Computed values

DFT (PBEsol) predicts that Ag₂SiSeTe₂ (No. 36) has an atomic volume of 27.4 A^3/atom. HSE06+D3 predicts that BaSeS (No. 63) has an atomic volume of 30.5 A^3/atom. r2SCAN meta-GGA gives AcCdAsO (No. 129) an atomic volume of 22.2 A^3/atom. PET-OMat-S+D3(BJ) (machine-learned potential) predicts that HgIn₂PbI₃Cl (No. 8) has an atomic volume of 34.8 A^3/atom.